DFT results

BiRuO4 [P21/c]; LDA; DOS within ~0.4 eV of EF 0.590 states/eV per atom
AlTi2N [R3m], neutral point defect v_Ti (site 1 of 2), calculated in a cell of 28 atoms; r2SCAN; DOS within ~0.4 eV of EF 0.437 states/eV per atom
BiIn3Te2 [I4/mmm]; TM; DOS within ~0.4 eV of EF 0.365 states/eV per atom
Al4Pd3Ir [R3], point defect Ga_Al (next to 6 Al, 2 Ir and 5 Pd), site fraction 1/16; HSE06; DOS within ~0.4 eV of EF 0.317 states/eV per atom
AlCo2Si2 [P-3m1], point defect Ge_Co, site fraction 1/12; HSE06; DOS within ~0.4 eV of EF 0.145 states/eV per atom
Sn2Si6C7Ge [R3m]; vdW-DF2; DOS within ~0.4 eV of EF 0.094 states/eV per atom
ordered TiTa0.5Nb0.5C2 [Pmmm], point defect P_C (next to 2 Ta and 4 Ti), site fraction 1/16; r2SCAN; DOS within ~0.4 eV of EF 0.298 states/eV per atom
Ca2Zn4Ga3Si [P-4m2], In substituting for Zn (site 3 of 3), 1 in 12; PBEsol; DOS within ~0.4 eV of EF 0.302 states/eV per atom
In3NiSc4 [P4/mmm]; r2SCAN; DOS within ~0.4 eV of EF 0.531 states/eV per atom; spin polarisation in the vicinity of the Fermi level 21.69 %; max. atomic spin moment ms 0.434 μ_B
Cu3Au-type Pt3Cr, point defect Au_Pt, site fraction 1/24; PBEsol; DOS within ~0.4 eV of EF 1.054 states/eV per atom; spin polarisation in the vicinity of the Fermi level 62.76 %; net spin magnetic moment per cell 21.26 μ_B; max. atomic spin moment ms 2.765 μ_B
Nb3Ir [Pm-3n], Bi substituting for Ir, 1 in 8; optB86b-vdW; DOS within ~0.4 eV of EF 0.844 states/eV per atom
VW2MoSe5Te3 [Pm]; r2SCAN+D3(BJ); DOS within ~0.4 eV of EF 0.386 states/eV per atom; enthalpy of mixing ΔH_mix from the Pm end members Mo3VSe5Te3 and W3VSe5Te3 -2.614 meV/atom
Co7Ru5 [P-6m2], point defect Fe_Co (site 2 of 4), doped with 14.3% iron; r2SCAN; DOS within ~0.4 eV of EF 0.966 states/eV per atom; spin polarisation in the vicinity of the Fermi level -26.55 %; net spin magnetic moment per cell 13.28 μ_B; max. atomic spin moment ms 3.008 μ_B
MAX-phase GaTa2C, vanadium substituting for Ta, site fraction 1/16; r2SCAN+rVV10; DOS within ~0.4 eV of EF 0.355 states/eV per atom
In6ZnY [P4/mmm], point defect Sn_In (site 1 of 2), site fraction 1/24; OFR2; DOS within ~0.4 eV of EF 0.488 states/eV per atom
Mn3Nb2Ge [P63/mmc]; PBEsol; DOS within ~0.4 eV of EF 1.070 states/eV per atom; spin polarisation in the vicinity of the Fermi level 46.09 %; max. atomic spin moment ms 1.043 μ_B
ordered Ba0.5Ca0.5GaSi [P63/mmc], neutral point defect Ga_Si, calculated in a cell of 36 atoms; r2SCAN-L; DOS within ~0.4 eV of EF 0.375 states/eV per atom
Nb3MoRu2 [P4/mmm], neutral Ru vacancy, 24-atom cell; PBEsol; DOS within ~0.4 eV of EF 0.728 states/eV per atom
Sc6Y2O [Fm-3m]; OFR2; DOS within ~0.4 eV of EF 1.510 states/eV per atom
Cr3Se8 [R-3], neutral Se vacancy (4-fold site), 33-atom cell; r2SCAN; DOS within ~0.4 eV of EF 0.129 states/eV per atom; spin polarisation in the vicinity of the Fermi level 11.91 %; net spin magnetic moment per cell 26.05 μ_B; max. atomic spin moment ms 3.289 μ_B
ordered Sr0.5Ca0.5Pd2Sn [P-6m2], point defect Sb_Sn, site fraction 1/8; r2SCAN; DOS within ~0.4 eV of EF 0.470 states/eV per atom
In4Au5Ag3Mg2Ca2 [Cm]; r2SCAN; DOS within ~0.4 eV of EF 0.323 states/eV per atom; enthalpy of mixing ΔH_mix from the R-3m end members CaMgAu4In2 and CaMgAg4In2 -24.50 meV/atom
ZrHf2Mg [P4mm]; HSE06; DOS within ~0.4 eV of EF 0.780 states/eV per atom
Zr4BN2 [P21/m]; r2SCAN+D3(BJ)-ATM+SOC; DOS within ~0.4 eV of EF 0.396 states/eV per atom